First-principles data

Calculations on C4 Ge1 Pb5 [No. 119] (+1% biaxial strain in the (001) plane) with PET-OMat-S (machine-learned potential) yield an energy relative to the unstrained cell of 1.279 meV/atom and a mean in-plane stress, positive in tension of 0.938 GPa.

Calculations on As1 Nb1 Zr1 [No. 139] (-1.6% biaxial strain in the (001) plane) with HISS (remark: doubtful) yield an energy relative to the unstrained cell of 10.34 meV/atom.

With DFT-PBEsol, we obtain for Al1 In1 P2 [No. 115] (+3% biaxial strain in the (100) plane) an energy relative to the unstrained cell of 18.60 meV/atom and a mean in-plane stress, positive in tension of 4.257 GPa.

Calculations on Li2PtH6 [Fm-3m] (+3.6% biaxial strain in the (001) plane) with DFT-PBEsol yield an energy relative to the unstrained cell of 3.966 meV/atom and a mean in-plane stress, positive in tension of 2.264 GPa.

With r2SCAN+rVV10, we obtain for LiSr2AgO4 [P4/mmm] (+3% uniaxial strain along [001]) an energy relative to the unstrained cell of 6.081 meV/atom and a uniaxial stress, positive in tension of 4.697 GPa.

Calculations on hexagonal GeSb₄Te₇ [No. 164] (+0.8% uniaxial strain along [1-100]) with DFT (LDA) yield an energy relative to the unstrained cell of 0.357 meV/atom and a uniaxial stress, positive in tension of 0.492 GPa.

With PET-OMAD-S (machine-learned potential), we obtain for chalcopyrite AgInSe₂ (-4.5% uniaxial strain along [110]) an energy relative to the unstrained cell of 6.981 meV/atom and a uniaxial stress, positive in tension of -1.754 GPa.

With PET-OMat-S (machine-learned potential), we obtain for delta-NbNi₃ (+0.8% biaxial strain in the (010) plane) an energy relative to the unstrained cell of 1.775 meV/atom and a mean in-plane stress, positive in tension of 2.927 GPa.

Calculations on Li1 Na3 O4 Sr2 [No. 8] (-2% biaxial strain in the (100) plane) with MACE-MPA-0+D3(BJ) (machine-learned potential) yield an energy relative to the unstrained cell of 4.634 meV/atom and a mean in-plane stress, positive in tension of -2.624 GPa.

Calculations on Mg1 O2 Zn1 [No. 123] (+1.5% uniaxial strain along [110]) with optB88-vdW yield an energy relative to the unstrained cell of 1.393 meV/atom and a uniaxial stress, positive in tension of 3.240 GPa.

With optB88-vdW, we obtain for F6 In2 Zr1 [No. 164] (-3.6% biaxial strain in the (0001) plane) an energy relative to the unstrained cell of 7.484 meV/atom and a mean in-plane stress, positive in tension of -1.985 GPa.

Calculations on greenockite (CdS) (+1% uniaxial strain along [0001]) with PET-OMat-S (machine-learned potential) yield an energy relative to the unstrained cell of 0.500 meV/atom and a uniaxial stress, positive in tension of 0.626 GPa.

Calculations on GaAl2BP4 [R3m] (-2.4% biaxial strain in the (0001) plane) with DFT-r2SCAN yield an energy relative to the unstrained cell of 14.39 meV/atom and a mean in-plane stress, positive in tension of -5.437 GPa.

With PET-MAD-S 1.6 (machine-learned potential), we obtain for Pd2 V1 [No. 71] (-1.6% uniaxial strain along [001]) an energy relative to the unstrained cell of 1.947 meV/atom and a uniaxial stress, positive in tension of -2.925 GPa.

Calculations on Ga1 In3 S3 Se3 [No. 146] (-3% biaxial strain in the (0001) plane) with HSE12 yield an energy relative to the unstrained cell of 21.62 meV/atom and a mean in-plane stress, positive in tension of -5.236 GPa.

With optB86b-vdW, we obtain for ZnAl₂O₄ spinel (-2.25% uniaxial strain along [111]) an energy relative to the unstrained cell of 5.375 meV/atom and a uniaxial stress, positive in tension of -7.645 GPa.